Calculated properties

Calculations on the Cr interstitial in TaN (P-6m2) with PBEsol on r²SCAN geometries (remark: not checked against measurements) yield a Cr defect formation energy (reference: elemental bulk Cr) of 8.58 eV.

Calculations on the aqueous cleavage of the Si-Ge bond of Si(OH)2F-GeH3 (a cluster model of SiGe) by HF (3 further explicit waters, etchant at 1 mol/L, associative path) with ωB97M-V/C-PCM//B3LYP-D4 (remark: this method missed its lab check; the change with temperature is unreliable; ωB97M-V's barriers for Ge and SiGe are far above those from measured etch rates) yield a log10 of the per-bond transition state theory rate in s⁻¹ at 80 °C in 1 M etchant of 1.7.

Calculations on a Mg substitutional on Al adjacent to a Zn substitutional on Al in AlN (charge 0, spin 1, about Cs symmetry, nucleus: Al with 4 N at 1.84 to 1.92 Å, 3.84 Å from the atom with the most spin, mean of 2 alike) with DD-PBE0 on HSE06 geometries (remark: the isotropic part lacks core polarization) yield an isotropic hyperfine parameter a for ²⁷Al of -12.1 MHz and a ²⁷Al anisotropic hyperfine constant b (A∥ = a + 2b) of 0.56 MHz.

With DLPNO-CCSD(T)/CBS//B3LYP-D4 plus ωB97M-V/SMD solvation, we obtain for aqueous-phase Si–H scission by HF$_{2}$⁻ in the Si(SiH$_{3}$)$_{3}$-H cluster model of Si (A-type (associative) path, +1 explicit H2O, 1 M etchant) (remark: this method missed its lab check; rough, as its top isn't a saddle; with so few waters the barrier may be far off) a Gibbs energy of activation at 25 °C taken as the largest increase from the reactants or any preceding minimum of 102.3 kJ/mol and a log10 of the per-bond transition state theory rate in s⁻¹ at 25 °C in 1 M etchant of -5.1.

With DFT-HSE06, we obtain for interstitial Ag in wurtzite CdSe (P63mc) (remark: a lower state may be missing; this method missed its lab check) a max. stable charge state q of 1 e and a lowest stable defect charge state of 0.00 e.

Calculations on a Zn atom (bonded to 5 O; 3.46 Å from the defect) at interstitial H (charge -1; as H on metal; nearest metals In at 1.9 Å, In at 2.0 Å, In at 2.2 Å, In at 3.0 Å and Zn at 3.3 Å) in amorphous In-Zn oxide (In:Zn = 2:1) with LAK on r²SCAN geometries (remark: such values missed their lab check; a learned potential made the glass; usually not the lowest form at this charge; includes a lasting rearrangement of the glass) yield a ⁶⁷Zn NQCC (C_Q) of 9.9 MHz.

With DFT-HSE06, we obtain for Ta on Zr's site next to interstitial O in monoclinic ZrO2 (P21/c) (charge 0, spin 1/2, about C1 symmetry, nucleus: Zr with 8 O at 2.08 to 2.36 Å, 2.11 Å from the atom with the most spin) (remark: this charge is never the stable one; the isotropic part lacks core polarization) an anisotropic component (A∥ − A$_{iso}$)/2 of the ⁹¹Zr hyperfine tensor of 0.39 MHz.

With r²SCAN+rVV10 on rev-vdW-DF2 geometries, we obtain for an ordered monolayer of the carboxylic acid C13H10O2 (R-COOH → RCOO* + ½ H2, R = biphenyl-4-yl) on clean Co(0001) (3.17 molecules/nm², 1 per cell) (remark: not checked against measurements; uncertain by about 0.2 μB) a change in the ferromagnetic slab's spin magnetic moment on monolayer formation of 0.5 μB per molecule.